DFT results

With LDA, we obtain for monoclinic IrPt₂PdSi₄ (Pm, No. 6) (remark: doubtful: it includes the strain energy of another functional's geometry) a formation energy from the elements of -0.70 eV/atom.
With rVV10, we obtain for an ultrathin sheet of rhombohedral GeI₂ (R3̄m, No. 166) (1 layer thick) an E_vac − E_CBM of 3.95 eV.
Calculations on the (001) surface of Sr3Au2Ge2 (C2/m) (21.7 Å film) with PBEsol yield an average DOS within approximately ±0.2 eV of the Fermi level of 0.720 states/eV per atom.
Calculations on a (110)-oriented tetragonal V₅Al₄ surface (I4/mmm, No. 139) (t_film = 18.4 Å) with PBEsol yield a work function of 4.68 eV.
With PBEsol, we obtain for CoNi6Ge (P-6m2) (middle pair) an average DOS within approximately ±0.4 eV of the Fermi level of 1.183 states/eV per atom, a spin polarization ratio near the Fermi energy of -46.94 %, a total spin moment per cell of 7.865 Bohr magnetons, a max. atomic spin moment ms of 1.817 Bohr magnetons and a binding energy Eb of the defect pair (negative for attraction) of 0.017 eV.
Calculations on orthorhombic Y₃IrO₇ (Cmcm, No. 63) with SevenNet-0 (machine-learned potential) yield a Debye temperature derived from elastic moduli of 445.6 K.
With PET-MAD-S 1.6 (machine-learned potential), we obtain for monoclinic Sn₂PbGeSeTe₃ (Pm, No. 6) a vt (polycrystal) of 1.572 km/s and a Debye temperature derived from elastic moduli of 164.6 K.
With LDA, we obtain for a (101)-oriented tetragonal LaSc₅Zn₄ surface (P4/mmm, No. 123) (t_film = 9.8 Å) (remark: doubtful: it includes the strain energy of another functional's geometry) an E_surf of 1.53 J/m².
Calculations on monoclinic Ca₂Tl₂S₂BrCl (Pm, No. 6) with RPA@r²SCAN yield an energy of mixing ΔE_mix (reference states: CaTlSCl and CaTlSBr, both in space group R3m) of 2.511 meV/atom.
With HSE06, we obtain for a slab cut parallel to the (100) plane of Au₈Ag₃ (≈13-Å-thick layer, film plane {510} in the underlying cubic frame, outermost Au exchanged for Cu) a work function of 4.54 eV.
With PBEsol, we obtain for monoclinic Co₂Hf₃Ge₄ (C2/m, No. 12) a Debye temperature derived from elastic moduli of 341.7 K.
Calculations on a (112̄0)-oriented rhombohedral Hg₂Zn₃SeTe₄ surface (R3m, No. 160) (t_film = 6.5 Å) with HSE06 yield an E_vac − E_CBM of 3.78 eV.
With PBEsol, we obtain for orthorhombic La₃Pd₃PtGa₄ (Imm2, No. 44) an average distance d_avg from Pt to the 3 nearest atoms of 2.520 angstrom.
Calculations on a (101̄0)-oriented trigonal Ti₃TaNb₂Ru₆ surface (P3̄m1, No. 164) (t_film = 3.8 Å) with PBEsol yield a work function of 4.09 eV.
Calculations on a (112̄0)-oriented trigonal GaSiO₃ surface (P3̄1m, No. 162) (t_film = 9.4 Å) with WC (remark: doubtful: it includes the strain energy of another functional's geometry) yield an E_surf of 1.30 J/m².
Calculations on a S-on-O substitution (SO) (4-fold site) in post-perovskite CaIrO₃ (1-in-18 replacement) with r²SCAN yield a substitutional energy of 3.26 eV.
Calculations on KSrCaBiO5 (Imm2) with PBEsol yield a highest Γ-point phonon frequency of the simulation cell of 630.0 cm⁻¹.
With LDA, we obtain for a Se-on-Br substitution (SeBr) in hexagonal RbBrCl₂ (P6₃/mmc, No. 194) (1-in-8 replacement) a total spin moment per cell of 1 Bohr magnetons and a max. atomic spin moment ms of 0.347 Bohr magnetons.
With GAM, we obtain for hexagonal Sc₅Ge₃ (P6₃/mcm, No. 193) an average DOS within approximately ±0.4 eV of the Fermi level of 0.742 states/eV per atom.
With PET-OMAD-S (machine-learned potential), we obtain for the (10-10) surface of SrAu2Ga (P63/mmc) (11.7 Å film) an E_surf of 0.99 J/m².
With PBEsol, we obtain for a (110)-oriented tetragonal Mn₂Fe₂PdNi₃ surface (P4/mmm, No. 123) (t_film = 7.5 Å) an avg. NN distance rNN of 2.426 angstrom, a slab thickness between the outermost nuclei of 5.971 angstrom and a min. internuclear distance of 2.373 angstrom.
With vdW-DF2, we obtain for an As-on-Ge substitution (AsGe) (site 1 of 2) in tetragonal La₈Ge₅Sn (I4̄, No. 82) (1-in-10 replacement) an average DOS within approximately ±0.4 eV of the Fermi level of 0.660 states/eV per atom.
With PET-MAD-S 1.6 (machine-learned potential), we obtain for a neutral N vacancy (VN) (next to 6 Zr) in triclinic Zr₄Ti₃N₇ (P1̄, No. 2) (28-atom supercell, elemental reference states) a defect formation energy of 2.92 eV.
Calculations on cubic SrCaScCuO₆ (F4̄3m, No. 216) with MS-PBEl yield an average DOS within approximately ±0.4 eV of the Fermi level of 0.398 states/eV per atom.